First-principles data

Within transition-state theory on HSE06-D3(BJ)//r²SCAN+rVV10, the reaction N-H* + Ru(tmm)(CO)3 → N-Ru(CO)3(tmm·H)* (Ru(tmm)(CO)3 = tricarbonyl(trimethylenemethane)ruthenium) at a full inhibitor layer of acetic acid (bound by AcOH + NH2* → C2H3O2* + NH3; 4.3 per nm²), less one molecule per cell, on amorphous Si3N4 with 4.3×10¹⁴ cm⁻² NH2 and 4.3×10¹⁴ cm⁻² NH (1.16 nm² supercell, gas pressure 10 Pa) (remark: not checked against measurements; from a constrained structure, not a true saddle; its edge-sharing tetrahedra may be unusually reactive; one patch of a glass that a learned potential made; the slab has a lower form; the true top may be higher; with estimated vibrations) is found to have a log10(k/s⁻¹) from the adsorbed state at 250 °C of -1.9. Within transition-state theory on rev-vdW-DF2//r²SCAN+rVV10, the reaction O-H* + Hf(MeCp)2Me(OMe) → O-Hf(MeCp)2Me* + MeOH (Hf(MeCp)2Me(OMe) = methoxo(methyl)bis(methylcyclopentadienyl)hafnium) at a full inhibitor layer of butylphosphonic acid (bound by BuPO3H2 + OH* → PC4H10O3* + H2O; 3.4 per nm²) on a-SiO2 with an OH site density of 4.1 sites/nm² (1.45 nm² supercell, gas pressure 10 Pa) (remark: not checked against measurements; a higher saddle may lie on the way; a spectator ligand has slipped on or left its metal; an unconfirmed saddle; one patch of a glass that a learned potential made; the slab has a lower form; with estimated vibrations) is found to have a log10(k/s⁻¹) from the adsorbed state at 250 °C of -23.3.